First-principles data

| Formula | Case | Theory | Remark | Result |
|---|---|---|---|---|
| MFM capacitor at V = 0 (film: Pca21 HfO<sub>2</sub> (001), both electrodes: Mo (110)) | 8 cation planes thick, bcc Mo strained to fit the film, abrupt single-domain model, polarization counted from cubic fluorite, with 1/2 N added for each outermost cation at its top interface, polarized away from the top interface, at the interface that the polarization points away from | r2SCAN+rVV10 | not checked against measurements | height of the first electrode layer above the film's outermost cations 2.98 Å; corrugation of the electrode plane nearest the film 0.34 Å; net Bader charge on the half of the electrode adjacent to the interface 7.31 e/nm²; average Bader charge of the film's outermost N atoms -1.33 e; average Bader charge of the film's outermost O atoms -1.23 e; maximum protrusion of film nitrogen beyond the film's outermost cations 1.81 Å |
| MFM capacitor at V = 0 (film: Pca21 Hf<sub>0.5</sub>Zr<sub>0.5</sub>O<sub>2</sub> (001), both electrodes: Mo (110)) | 8 cation planes thick, ordered alloy, bcc Mo strained to fit the film, abrupt single-domain model, polarization counted from cubic fluorite, with Al in place of the metal of the electrode's first plane at its top interface, polarized away from the top interface, at the interface that the polarization points toward | r2SCAN+rVV10 | not checked against measurements; an electrode reconstructed; the film reconstructed here | height of the first electrode layer above the film's outermost cations 2.56 Å; corrugation of the electrode plane nearest the film 0.30 Å; net Bader charge on the half of the electrode adjacent to the interface 0.35 e/nm²; average Bader charge of the film's outermost O atoms -1.26 e; maximum protrusion of film oxygen beyond the film's outermost cations 1.08 Å |